First-principles data

Nb3AlC2N2 in P3m1, neutral N vacancy defect (next to 3 Al and 1 Nb), 32-atom supercell by OFR2 → density of states within about 0.4 eV of the Fermi level 0.492 states/eV per atom
Zr2ZnN in Cmcm by r2SCAN meta-GGA → formation energy -1.15 eV per atom
KYbS2, thin (11-20)-oriented layer, ~8 Å thick, outermost K replaced by Cs by DFT (PBEsol) (remark: 4f levels left out) → electron affinity 1.88 eV
Y5RuIr4(101) in P4/mmm, 13.3 Å thick by r2SCAN meta-GGA → mean distance to the nearest neighbour 2.821 Å, distance between the film's outermost nuclei 12.45 Å, shortest distance between two atoms 2.617 Å